Calculated properties

* Co₈Si [#139], (110) surface plane, 20.8-Å-thick slab: AM05 (remark: doubtful: it includes the strain energy of another functional's geometry) specific surface energy 3.3 J m-2
* ordered Mg₀.₂Cd₀.₈Se₀.₂Te₀.₈ [#8], S incorporated on the Te sublattice (site 3 of 4), substitution level 1/12: DFT-r2SCAN energy of substitution -0.8 eV